First-principles data

crystal; symmetry; system; functional; remark; result
Ca₂Rh₃As; R3̄m; neutral As vacancy, 24-site supercell; DFT-HSE06; -; D(E) averaged from about 0.4 eV below to about 0.4 eV above E_F 0.381 states/eV per atom
Sc₃Ir₃Ge₂Si; P31m; -; r2SCAN-L; -; D(E) averaged from about 0.4 eV below to about 0.4 eV above E_F 0.326 states/eV per atom
CaMgZn₂Al₂; P3̄m1; -; v2-sregTM; -; D(E) averaged from about 0.4 eV below to about 0.4 eV above E_F 0.385 states/eV per atom
FeB; Cmcm; Mg substituting for Fe, 1 in 12; DFT-r2SCAN; -; "D(E) averaged from about 0.4 eV below to about 0.4 eV above E_F 0.463 states/eV per atom; spin polarisation of the electronic states near the Fermi level -41.39 %; net spin magnetic moment per cell 20.43 Bohr magnetons; maximum local spin moment 2.196 Bohr magnetons"
AgCu; R3̄m; substitutional Cd impurity at the Ag site (site 3 of 3), doped with 20% cadmium; r2SCAN+SOC; -; D(E) averaged from about 0.4 eV below to about 0.4 eV above E_F 0.275 states/eV per atom
MgCo2B2; I4/mmm; In substituting for Mg, 1 in 5; GAM; -; D(E) averaged from about 0.4 eV below to about 0.4 eV above E_F 0.343 states/eV per atom
Co₃Ni; P6₃/mmc; -; DFT-PBEsol; -; "D(E) averaged from about 0.4 eV below to about 0.4 eV above E_F 0.831 states/eV per atom; spin polarisation of the electronic states near the Fermi level -53.37 %; maximum local spin moment 1.691 Bohr magnetons"
HfZrTi₂N₄; R3̄m; -; DFT-PBEsol; -; D(E) averaged from about 0.4 eV below to about 0.4 eV above E_F 0.375 states/eV per atom
BaCaPtAl; R3m; substitutional Au impurity at the Pt site, doped with 25% gold; r2SCAN+D3(BJ)-ATM+SOC; -; D(E) averaged from about 0.4 eV below to about 0.4 eV above E_F 0.861 states/eV per atom
GaAl₃N₃P; Cm; -; DFT-PBEsol; -; D(E) averaged from about 0.4 eV below to about 0.4 eV above E_F 0.127 states/eV per atom
V₃Te₄Se₂; Cm; -; rMS-RPBEl; -; D(E) averaged from about 0.4 eV below to about 0.4 eV above E_F 0.578 states/eV per atom
Ni₇PdCu₄Sn₄; Pmmm; -; optB86b-vdW; -; D(E) averaged from about 0.4 eV below to about 0.4 eV above E_F 0.556 states/eV per atom
NbS; P-3m1; Pd substituting for Nb, 1 in 18; SCAN+rVV10; -; D(E) averaged from about 0.4 eV below to about 0.4 eV above E_F 0.536 states/eV per atom
ScNi₂Au; P4/mmm; -; M06-SX; doubtful; D(E) averaged from about 0.4 eV below to about 0.4 eV above E_F 0.175 states/eV per atom
PdNiGe; P4/nmm; substitutional Au impurity at the Ge site, 1/8 substitution; DFT-r2SCAN; -; D(E) averaged from about 0.4 eV below to about 0.4 eV above E_F 0.368 states/eV per atom
HfCr3; C2/m; Ti substituting for Hf (16-fold site), 1 in 9; DFT-HSE06; -; D(E) averaged from about 0.4 eV below to about 0.4 eV above E_F 0.474 states/eV per atom